DFT results

rev-vdW-DF2 gives Rh(CH2CHCH2)(CH2CCH2) adsorbed on Si-terminated MnP-type RhSi(011) (axes b < a < c) a smallest bond length between Rh of the adsorbate and Si of the surface of 2.38 Å, a shortest Rh(adsorbate)–Rh(surface) bond length of 2.73 Å, a smallest bond length between C of the adsorbate and Si of the surface of 1.92 Å, a smallest bond length between C of the adsorbate and Rh of the surface of 2.12 Å, a maximum Rh-C bond length within the adsorbate of 2.20 Å and a longest C-C bond length in the adsorbate of 1.52 Å.